First-principles data

Crystal & Symmetry & Case & Method & Remark & Result \\
\hline
reaction HfOI(g) + e⁻ → HfI⁻(g) + O(g) & - & - & PBE0-D3(BJ)//ωB97X-D3(BJ) & not checked against measurements & thermochemical threshold Eth(0 K) 6.75 eV \\
clean (100)-oriented TiN surface & - & Cl atom (bonded to Ti of the surface) of reacted SiCl4 (split into Cl3Si (on Ti) and Cl (on Ti)), coverage 0.86 per nm² & RPBE ΔSCF on r²SCAN+rVV10 geometries & not checked against measurements; other products may be lower & Cl 2p3/2 XPS chemical shift referenced to Cl bonded to Si in the free SiCl4 molecule after addition of the adsorbate-free surface's work function -6.04 eV \\
OH adsorbed on CoSi2(110) exposing both Co and Si atoms & - & - & rev-vdW-DF2 & - & d(O_ads–Si_surf), shortest 1.88 angstrom; intra-adsorbate O–H bond length 0.98 angstrom \\
elementary step SiHF* + * → SiF* + H* on TaSi2(10-12) with Si termination & - & - & rev-vdW-DF2 & not checked against measurements; the surface itself rearranges & ΔE_rxn (species adsorbed separately) -0.17 eV \\
amorphous Al2O3 with 7.2 OH per nm² & - & reaction [C6H6N]* + MoOF4 → F* + [C6H6N]MoOF3 at a full inhibitor layer of aniline (bound by aniline + OH* → C6H6N* + H2O; 4.5 per nm²), 1.11 nm² cell & optB88-vdW//r²SCAN+rVV10 & not checked against measurements; in the adsorbed product the ligand only bridges to the surface; one patch of a glass that a learned potential made; the slab has a lower form & ΔEr for forming the adsorbed products from the non-interacting reactants -0.54 eV \\
4H-SiC & P63mc & Co on Si's site, 4H polytype, charge -2, spin 3/2, on the hexagonal site of Si, about C3v symmetry, nucleus: Si with 4 C at 1.82 to 1.91 Å, 3.07 Å from the atom with the most spin, mean of 6 alike & HSE06 & the isotropic part lacks core polarization & ²⁹Si Fermi contact term -2.84 MHz; anisotropic HF interaction constant b for ²⁹Si (defined by A∥ = a + 2b) -0.39 MHz \\
Si(100)-(2×1)-H with singly H-terminated dimer atoms & - & reaction Si-H* + SiMe3(NMe2) → Si-NMe2* + SiHMe3 (ligand's swap with surface hydrogen), 1.18 nm² cell & HSE06-D3(BJ)//r²SCAN+rVV10 & not checked against measurements & activation barrier relative to the adsorbed state 1.52 eV; transition-state energy relative to the separated reactants 0.96 eV; activation energy of the reverse reaction starting from the adsorbed products 1.43 eV; overall barrier height, largest energy difference between any state and a later, higher one, counting desorption 1.52 eV \\
gaseous CH3CH(CH3)CHC(CH3)CH3 & - & 10 Pa in 100 Pa of N2 & unimolecular rate theory on ωB97M-V//PBE0-D3(BJ) & this method missed its lab check on main-group rates; faster routes may be missing & log10 of the upper limit to the total single-step unimolecular decomposition rate in s⁻¹ at 100 °C -23.1; log10 of the upper limit to the total single-step unimolecular decomposition rate in s⁻¹ at 200 °C -14.1; log10 of the upper limit to the total single-step unimolecular decomposition rate in s⁻¹ at 300 °C -8.2; log10 of the upper limit to the total single-step unimolecular decomposition rate in s⁻¹ at 400 °C -4.1; temperature giving an upper bound of 0.01 s⁻¹ on the total first-order rate constant for one-step unimolecular decomposition 465 °C \\
a-InGaZnO4 with a surface OH coverage of 6.9 per nm² & - & tricarbonyl(trimethylenemethane)ruthenium adsorbed on a full inhibitor layer of (dimethylamino)trimethylsilane (bound by SiMe3(NMe2) + H* → SiC3H9* + C2H7N; 3.4 per nm²), 1.16 nm² cell & transition-state theory on optB88-vdW//r²SCAN+rVV10 & not checked against measurements; one patch of a glass that a learned potential made; the slab has a lower form; with estimated vibrations & log10 of the rate coefficient for molecular desorption in s⁻¹ at 150 °C 12.2 \\
a free-standing (101) film of 5 cation layers cut from tetragonal (P42/nmc) Hf0.5Zr0.5O2 & - & indexed on a 3.6 × 3.6 × 5.2 Å cell, Hf and Zr in alternate planes, with 3 H2O taken up on each face per 45 Å² cell & r²SCAN+rVV10 & not checked against measurements & parent bulk phase energy with the monoclinic (P21/c) bulk set to zero 94.9 meV per cation \\
Al–Pt pair (neutral atoms, isolated) & - & lowest electronic state found, head-on collision, by centre-of-mass energy & scalar-relativistic CCSD(T) & not checked against measurements; lacks spin-orbit coupling, which matters here & minimum approach distance at an energy of 1 eV 1.666 angstrom; minimum approach distance at an energy of 3 eV 1.606 angstrom; minimum approach distance at an energy of 10 eV 1.470 angstrom; minimum approach distance at an energy of 30 eV 1.280 angstrom; minimum approach distance at an energy of 100 eV 1.035 angstrom \\
the gas-phase protolysis Rh(cod)Cp + HCOOH → Rh(HCOO)(cod) + CpH & - & cod: 1,5-cyclooctadiene & r²SCAN-D4//ωB97X-D3(BJ) & the same calculation in ωB97M-V missed its lab check on transition metals' reaction enthalpies & enthalpy of reaction at 298 K 61.4 kJ/mol \\
perovskite-type BaTiO3 in which zirconium replaces 6 of the titanium atoms in 8 formula units & - & one quasi-random cell, stress-free, space group Cmc21, pseudocubic axes a ≤ b ≤ c & LDA & the same calculation in r2SCAN+rVV10 missed its lab check; the cell is polar, so this may be a frozen ferroelectric's response & soft TO mode frequency for E ∥ a 103 cm^-1; frequency of the soft mode polarized along b 103 cm^-1; frequency of the soft mode polarized along c 115 cm^-1; soft-mode fraction of the ionic dielectric tensor component ε_ion,aa 0.25; soft-mode fraction of the ionic dielectric tensor component ε_ion,bb 0.25; soft-mode share of the c-axis lattice permittivity 0.11 \\
amorphous mixed oxide of indium, gallium and zinc in the atomic proportions 1:2:1 & - & In atom (bonded to 5 O; 3.74 Å from the defect) at an O vacancy holding one H (charge -1; as H on metal; the missing O was bonded to 1 Ga and 3 Zn; nearest metals Zn at 1.7 Å, Zn at 1.8 Å, Zn at 2.3 Å, Ga at 2.8 Å and In at 3.5 Å) & r2SCAN & such values missed their lab check, which had only other elements; a learned potential made the glass; metals trap two of the electrons, and in HSE06 such forms are almost never as stable as charge +1 & ¹¹⁵In quadrupole coupling C_Q (eQV_zz/h) -152 MHz; quadrupole asymmetry parameter η 0.58 \\
a-Al2O3/a-InGa3Zn2O8 stack & - & O atom (bonded to 3 Al at 1.77 to 1.86 Å; 3.3 Å from the defect's centre; 2.4 Å into the amorphous Al2O3 from the interface) at an O vacancy with added 2 H (charge +2; 0.9 Å into the amorphous InGa3Zn2O8 from the interface) in a stack & PBEsol ΔSCF on HSE06 geometries & atoms' shifts narrowly missed their lab check; one small model of the interface; includes a wider rearrangement of the stack; includes this model's interface dipole & O 1s core-level shift with respect to the mean binding energy in the interior of a-InGa3Zn2O8 without the defect 1.43 eV; initial-state part of ΔEB(O 1s) w.r.t. the mean EB of interior sites in amorphous InGa3Zn2O8 with the defect absent 0.24 eV; core-hole screening part of the oxygen 1s XPS peak shift from the mean position inside the defect-free amorphous InGa3Zn2O8 layer 1.19 eV \\
monoclinic O2Zr & - & O-site N, charge 0, spin 1/2, on the O site with 3 Zr at a mean 2.09 Å, about C1 symmetry, nucleus: N with 3 Zr at 2.12 to 2.20 Å, part of the defect and with the most spin & DD-PBE0 on HSE06 geometries & this charge is never the stable one & isotropic ¹⁴N hfcc 14.6 MHz; ¹⁴N anisotropic hyperfine constant b (A∥ = a + 2b) 35.7 MHz; quadrupolar coupling constant CQ for nitrogen-14 6.56 MHz; site spin magnetisation (Voronoi-cell integration) 0.841 electrons \\